Computed values

Sc4TiVNi6 (C2/m)
functional: r²SCAN
Ni-site bond distance averaged over the first neighbor shell: 2.821 Å